Crystal & Space group & Case & Functional & Vacuum work function [eV] \\
\hline
Ti6CrCo5 & Cmmm & (010) surface & DFT (r2SCAN) & 4.30 \\
Mn5Fe2 & C2/c & (010) surface & DFT (r2SCAN) & 4.27 \\
Hf3O (0001) & R-3c & - & DFT (r2SCAN) & 4.29 \\
ZrTi2N4 & Cmcm & (023) surface & DFT (r2SCAN) & 5.72 \\
Ti3RhC2 (10-10) & P6_3/mmc & - & DFT (r2SCAN) & 4.25 \\
AgSn2As3 (010) & Cc & - & r2SCAN+rVV10 & 4.71 \\
Fe2Co3Si (10-12) & P-3m1 & - & DFT (r2SCAN) & 4.86 \\
Nb5Sn (110) & Cmmm & - & DFT (r2SCAN) & 4.44 \\
Cu2HfIn (110) & Fm-3m & - & DFT (r2SCAN) & 4.62 \\
La3ZrPd12 & P4/mmm & (114) surface & DFT (r2SCAN) & 3.76 \\
D019 Co3Pt (10-10) & - & - & DFT (r2SCAN) & 4.96 \\
BaHg2Sn2 (111) & P4/nmm & - & DFT (r2SCAN) & 3.63 \\
B2 YAl (211) & - & - & DFT (r2SCAN) & 3.12 \\
Sn4SbTe3 (12-38) & R-3m & - & r2SCAN+rVV10 & 4.51 \\
Cu12Al3Si & P4/mmm & (112) surface & DFT (r2SCAN) & 4.64 \\
A15 V3Sb (221) & - & - & DFT (r2SCAN) & 4.06 \\
Sc6ZnTe2 (10-10) & P-62m & - & DFT (r2SCAN) & 3.46 \\
kappa-Hf9W4Co (0001) & - & spin polarization neglected & DFT (r2SCAN) & 3.16 \\
Sc3Ni2Zn9 & Immm & (012) surface, no spin & DFT (r2SCAN) & 4.00 \\
FeNiAl5 (100) & Cmcm & spin polarization neglected & DFT (r2SCAN) & 4.39 \\
W2AlB2 & Cmmm & (041) surface & DFT (r2SCAN) & 4.65 \\
CaPd2O4 (110) & I4_1/a & - & DFT (r2SCAN) & 5.08 \\
Hf2Ga & I4/mcm & (332) surface & DFT (r2SCAN) & 4.20 \\
Hf5Sn3C (11-20) & P6_3/mcm & - & DFT (r2SCAN) & 4.47 \\